compound, space group, case, theory, remark, result, experiment
Ba1 In2 Mg1, Fm-3m, -, HSE06, -, volume per atom 30 Å3/atom, -
I1 O1 Rb3, Pm-3m, -, PBEsol, -, hole effective mass (harmonic mean over directions) 0.945 m₀; Hill shear modulus 11.73 GPa; Hill Young's modulus EH 29.01 GPa; C11 38.93 GPa; C12 8.08 GPa, -
Cu2 Hg1 Se2 Sn1 Te2, Fmm2, -, MACE-MPA-0 (machine-learned potential), -, polycrystalline shear wave velocity 1.548 km s⁻¹; Debye temperature from elastic constants 169.6 K, -
ZnTe, P63mc, at 4 GPa, TASK, -, calculated smallest direct gap 2.888 eV, "ZnTe (cubic, F-43m) at ambient pressure: band gap = 2.25 eV (300 K)"
Zr2PbGeS6Se2, Cm, -0.5% biaxial strain in the (100) plane, LDA, -, calculated VBM–CBM gap 0.4 eV, -
N5 Ru2 Ta2 V1, P-6m2, -, PET-OMat-S (machine-learned potential), -, formation energy from the elements -0.4 eV per atom, -
La2Cu2I, P-6m2, -, MACE-MPA-0 (machine-learned potential), -, volume per atom 28 Å3/atom, -
Ge1 O1, P2₁3, -, SCAN0, -, calculated VBM–CBM gap 4.5 eV, -
Au1 Ni2 W1, I-4m2, -, LDA, -, formation energy from the elements 0.1 eV per atom, -
Ge1 Li2 S2 Se2 Sr1, C2, biaxially strained by +1% in the (001) plane, rev-vdW-DF2, -, strain energy 1.159 meV atom⁻¹; mean in-plane stress σ∥ (positive = tensile) 0.805 GPa, -
CaCu2GaSi, I4mm, on the lattice of CaRh2GaSi, rMS-RPBEl, -, calculated VBM–CBM gap 0.0 eV, -
F6 Fr2 Ga1 Na1, Fm-3m, -, N12, -, average high-frequency dielectric constant 2.339; directionally averaged long-wavelength refractive index 1.529; refractive index difference ne − no 0.000, -
Bi1 Ca2 I1, R-3m, -, r2SCAN, -, hole effective mass (harmonic mean over directions) 0.431 m₀; Hill shear modulus 14.82 GPa; Hill Young's modulus EH 37.33 GPa; C11 51.47 GPa; C12 17.57 GPa, -
Se5 Sn4, I4/m, -, MACE-MPA-0 (machine-learned potential), -, lowest ω_opt(Γ) (< 0 if imaginary) 36.49 1/cm, -
O2 Sr1, Cmcm, -, AM05, -, average high-frequency dielectric constant 2.815; directionally averaged long-wavelength refractive index 1.678, -
ZnInGaTe2Se2, C2, -, PBE0, -, volume per atom 29 Å3/atom, -
ordered Hf₀.₂₅Ti₀.₇₅S₂, R-3m, -, PET-OMAD-S (machine-learned potential), -, formation energy from the elements -1.4 eV per atom, -
C1 Mo1 N1 Ti1, Pmm2, -, MACE-MPA-0 (machine-learned potential), -, K0 327 GPa, -
Ba1 Bi2 S4, R-3m, -, rVV10, without LO-TO splitting, highest-frequency Γ mode without LO–TO splitting 252 1/cm, -
O5 Sb1 Ta1, P4/n, -, SevenNet-0 (machine-learned potential), -, volume per atom 14 Å3/atom, -
Hf1 La1 Nb1 O6, P-31c, "+1% biaxial strain parallel to (0001), zero out-of-plane strain", r2SCAN+D3(BJ)-ATM, -, strain energy 3.690 meV atom⁻¹; mean in-plane stress σ∥ (positive = tensile) 4.073 GPa, -
Re1 Ta2 W2, I4mm, -, PET-OMAD-S (machine-learned potential), without LO-TO splitting, highest-frequency Γ mode without LO–TO splitting 204 1/cm, -
O4 W1 Zr1, Cmmm, -, OFR2, -, density of states within about 0.2 eV of the Fermi energy 0.756 states/eV per atom, -
zinc-blende CdS, F-43m, "+1% biaxial strain in the (110) plane, other dimensions held", PET-OMat-S (machine-learned potential), -, strain energy 1.957 meV atom⁻¹; mean in-plane stress σ∥ (positive = tensile) 1.168 GPa, -
Al1 Na1 Se4 Si1, I-4, -, PBEsol, -, electron effective mass m* 0.63 m₀, -
Cs2BaSrF6, Fm-3m, -, PET-MAD-S 1.6 (machine-learned potential), -, volume per atom 24 Å3/atom, -
Mg1 N2 Zr1, I4₁/amd, biaxially strained by -2% in the (001) plane, GLLB-SC, -, calculated smallest direct gap 2.154 eV, -
Al2 As2 Ga1 P1, I-4m2, -1% axial strain in the [001] direction, PBEsol, -, volume per atom 22 Å3/atom, -
Al1 B1 N2, Pmn2₁, -, DD-RSH-CAM, -, calculated VBM–CBM gap 6.5 eV, -
Ag1 Cu1 In2 S2 Se2, P1, -, PBEsol0, -, calculated smallest direct gap 1.571 eV, -
BeZn4SeTe4, Imm2, -1.5% biaxial strain in the (001) plane, r2SCAN, -, strain energy 2.906 meV atom⁻¹; mean in-plane stress σ∥ (positive = tensile) -1.214 GPa, -
C3 Nb1 Ti1 W1, Amm2, -, PET-MAD-S 1.6 (machine-learned potential), without LO-TO splitting, highest-frequency Γ mode without LO–TO splitting 637 1/cm, -